First-principles data

CHF3 adsorbed on α-quartz SiO2(0001) with 9.7 geminal silanols per nm², coverage 0.70 per nm², intact; r2SCAN+rVV10; shortest nonbonded distance from adsorbate F to surface Si: 3.19 Å; largest change in C-F bond length on adsorption: 0.012 Å; largest change in C-H bond length on adsorption: -0.001 Å